Compound	Symmetry	System	Theory	Remark	ΔH relative to the 1T polytype [meV/atom]
molybdenite (molybdenum(IV) sulfide)	P6$_{3}$/mmc, #194	P = 2 GPa	mBEEF	doubtful: it includes the strain energy of another functional's geometry	-316.6